rVV10 run on At (Cmce), freestanding sheet, 2-layer-thick film finished: IP = 5.67 eV
DFT-r2SCAN run on Sr₂TiPbO₆ (P2₁/c) finished: unit-cell edge length a = 5.717 Å, unit-cell parameter b = 5.738 Å, lattice parameter c = 9.888 Å
DFT (LDA) run on CaZnAsCl (R3̄m), freestanding sheet, 1-layer finished: IP = 4.98 eV
DFT-HSE06 run on NiTa₂O₆ (P4₂/mnm), Pb dopant on a Ni site (PbNi), on 1 of 4 sublattice sites finished: calculated largest energy gap near the Fermi level = 2.278 eV, calculated energy of the lowest unoccupied state relative to the highest occupied state = 2.278 eV, net spin magnetization integrated over the cell = 6 Bohr magnetons, maximum local spin moment = 1.771 Bohr magnetons
DFT-PBEsol run on chalcopyrite ZnGeN₂ finished: calculated largest energy gap near the Fermi level = 1.601 eV, calculated energy of the lowest unoccupied state relative to the highest occupied state = 1.601 eV [experiment: ZnGeN2 (Pna21): band gap = 3.3 eV (approximate value)]
DFT-PBEsol run on Sc₂S₃ (Fddd), Li dopant on a Sc site (LiSc) (site 1 of 2), on 1 of 16 sublattice sites (remark: doubtful: the moment doesn't fit the electron count, so bands are partly filled on this k-mesh) finished: calculated largest energy gap near the Fermi level = 0.866 eV, calculated energy of the lowest unoccupied state relative to the highest occupied state = 0.000 eV [experiment: undoped Sc2S3 (Fddd): band gap = 2.8 eV]
DFT-r2SCAN run on HfTi₂Pt₄Sb₄ (I4̄2m), Ta dopant on a Ti site (TaTi), on 1 of 8 sublattice sites (remark: doubtful) finished: net spin magnetization integrated over the cell = 0.000 Bohr magnetons, maximum local spin moment = 0.000 Bohr magnetons
DFT-PBEsol run on Zr₄Zn₂S (C2/m), (100) face, film 4.4 angstroms in thickness finished: work function φ = 3.63 eV
rev-vdW-DF2 run on HfCu2In, (110) film, about 9 Å thick finished: work function φ = 4.72 eV
r²SCAN+SOC run on ordered Ta₀.₈₇₅Nb₀.₁₂₅ (I4/mmm), (100) face, film 4.6 angstroms in thickness (remark: doubtful: it includes the strain energy of another functional's geometry) finished: E_surf = 2.57 J m-2
DFT-r2SCAN run on ordered Cd₀.₅Hg₀.₅Te, freestanding sheet finished: IP = 5.76 eV
SevenNet-0 (machine-learned potential) run on ScFeGe (I4/mmm) (remark: doubtful: it relaxed to a cell whose proportions differ from the given one's by over 8%) finished: frequency of the lowest Γ-point optical mode (negative values denote imaginary frequencies) = 87.43 1/cm
PET-OMAD-S (machine-learned potential) run on SnGe₁₂Si (R3m), neutral antisite Sn on the Ge sublattice (SnGe) (site 1 of 12), vs. pure elements, 42 atoms/cell finished: ΔEf = 0.44 eV
DFT-PBEsol run on edgarite (Nb₃FeS₆) (P6₃22), neutral vacant Nb site (VNb) (site 1 of 2), supercell of 40 atoms finished: DOS near EF (about ±0.4 eV) = 0.416 states/eV per atom, degree of spin polarisation around EF = 3.29 %, net spin magnetization integrated over the cell = 1.223 Bohr magnetons, maximum local spin moment = 0.503 Bohr magnetons
HISS run on In₈N₅P₃ (Pm), neutral H interstitial (Hᵢ), supercell of 32 atoms finished: DOS near EF (about ±0.4 eV) = 0.060 states/eV per atom
PBEsol+DMFT run on MnCo₂Al (Fm3̄m), (110) face, film 6.0 angstroms in thickness finished: calculated band gap = 0.00 eV
PET-OMat-S (machine-learned potential) run on CePd2Al8 (C2/m) finished: volume per atom = 17.8 Å^3/atom
PBEsol+D3(BJ) run on Bi₅Sb₃S₁₂ (Pm) finished: calculated band gap = 1.22 eV
DFT-PBEsol run on In2Ga2BAs5 (Cm), (010) surface, 4.0 Å film finished: IP = 5.21 eV
DFT-PBEsol run on NdCoGe₂ (Cmcm), (001) face, film 4.1 angstroms in thickness (remark: doubtful) finished: DOS near EF (about ±0.2 eV) = 1.959 states/eV per atom
DFT (LDA) run on Mo2Ru5 (R-3m), Au substituting for Ru (site 3 of 3), 5% Au finished: DOS near EF (about ±0.4 eV) = 1.131 states/eV per atom
DFT-r2SCAN run on LaRu₂NiGa₄ (R3̄m), (101̄0) face, film 6.0 angstroms in thickness finished: work function φ = 3.91 eV
DFT-PBEsol run on WMo₂O₆ (P4₂/mnm) finished: frequency of the lowest Γ-point optical mode (negative values denote imaginary frequencies) = 135.1 1/cm
DFT-HSE06 run on SrCa₄Ag₂ (P2₁/m), neutral vacant Ag site (VAg) (next to 6 Ca and 3 Sr), vs. pure elements, 28 atoms/cell (remark: doubtful: it includes the strain energy of another functional's geometry) finished: ΔEf = 0.97 eV
EAM (force field) run on PtNi₂Cu₅ (I4/mmm) (remark: without LO-TO splitting) finished: ω_max(Γ) = 293 1/cm
DFT-r2SCAN run on BaSrMgH₆ (P3m1) finished: strong-absorption edge at α = 10 × 10⁴ cm⁻¹ = 4.066 eV, reflectance at 589 nm = 13.74 %, 589 nm refractive index = 2.178, 589 nm extinction coefficient = 0.000, 193 nm refractive index = 1.861, 193 nm extinction coefficient = 1.590
DFT-PBEsol run on TiCoNiZn (I4̄m2) finished: volume per atom = 11.9 Å^3/atom
rMS-RPBEl run on Ti₅CN₄ (I4/mmm), (110) face, film 8.4 angstroms in thickness finished: DOS near EF (about ±0.2 eV) = 0.391 states/eV per atom
r²SCAN+rVV10+SOC run on LaTlI (P3̄m1), freestanding sheet, 2-layer-thick film finished: calculated band gap = 0.43 eV
r²SCAN+rVV10 run on Mo₂VReTe₈ (Imm2), neutral vacant Te site (Va_Te) (site 4 of 4), supercell of 24 atoms (remark: doubtful: the cell, or its vacuum, may be too small for this result) finished: average outward movement of the atoms coordinating the defect site = 0.502 Å, maximum host-atom displacement = 1.656 Å
DFT-r2SCAN run on Ag3SbS2Se2 (C2), Te substituting for S, 1 in 8 finished: unit-cell edge length a = 13.01 Å, unit-cell parameter b = 6.047 Å, lattice parameter c = 5.929 Å, ⟨d⟩ from the doped site to its 4 NNs = 2.784 Å, relative variation of the volume per atom = 1.242 %
DFT-PBEsol run on Sn₂Ge₅Se₃Te₄ (P1), neutral vacant Sn site (VSn) (next to 2 Se and 4 Te), vs. pure elements, 28 atoms/cell finished: ΔEf = 1.08 eV